Simulation summary

Task: estimate the PBEsol result for NiAs-type nickel bismuthide.
Answer: length of lattice vector a 4.098 Å and unit-cell edge length c 5.182 Å
Measurements on it find a = 4.078, c = 5.371 Å (NiAs type).

Task: estimate the PBEsol result for monoclinic TiSiGe (P2/c, monoclinic).
Answer: density of states within about 0.4 eV of the Fermi energy 0.356 states/eV per atom

Task: estimate the PBE result for CoNi3Ge2Si2 (Pm).
Answer: average distance between Ni and its 10 nearest neighbours 2.548 Å

Q: What does PBEsol give for rhombohedral ordered Sn0.5Ge0.5Se0.5Te0.5 (R3m, rhombohedral)?
A: The lowest Γ-point phonon frequency excluding acoustic modes (imaginary reported as negative) is 71.16 cm⁻¹.

Task: estimate the PBE result for trigonal Zn6S5Se (P3m1, trigonal).
Answer: length of lattice vector a 3.884 Å and unit-cell edge length c 19.06 Å

Q: What does PBE give for the (11-20) hexagonal TaPbSe2 surface (P-6m2, hexagonal) (d_slab = 7.0 Å)?
A: The E_surf is 0.78 J m⁻².

Task: estimate the PBE result for monoclinic ordered Hf2.5Zr0.5Al0.5Ga0.5N (Cm, monoclinic) (remark: doubtful: it includes the strain energy of another functional's geometry).
Answer: formation enthalpy -0.97 eV/atom

Task: estimate the LDA result for the (100) tetragonal TiNbO4 surface (P-42_1m, tetragonal) (d_slab = 4.7 Å).
Answer: density of states within about 0.2 eV of the Fermi energy 0.591 states/eV per atom

Q: What does PET-OMAD-S+D3(BJ) (machine-learned potential) give for the (100) surface of Ga2Al3P2As3 (Imm2) (4.0 Å film)?
A: The E_surf is 0.95 J m⁻².

Task: estimate the PBE+D3(BJ) result for In4Te2SeS (Pm).
Answer: length of lattice vector a 7.122 Å, unit-cell parameter b 4.159 Å, unit-cell edge length c 8.949 Å, density 5.426 g cm⁻³, mean nearest-neighbour distance 2.670 Å and ∠(a, c) of the conventional cell 107.6 deg

Q: What does vdW-DF2 give for a sheet of WMoS4 (under +2% of biaxial strain in its plane)?
A: The ionization potential (IP) is 6.02 eV.

Task: estimate the PBE result for cubic ordered Zr0.75Ti0.25N (Pm-3m, cubic).
Answer: length of lattice vector a 4.526 Å